Formula; Theory; Remark; Mixing energy relative to InP and GaP in the F-43m structure [meV per atom]
luzonite-type In0.25Ga0.75P; DFT-PBE; -; 17.23
CuAu-ordered In0.5Ga0.5P; WC; doubtful: it includes the strain energy of another functional's geometry; 24.30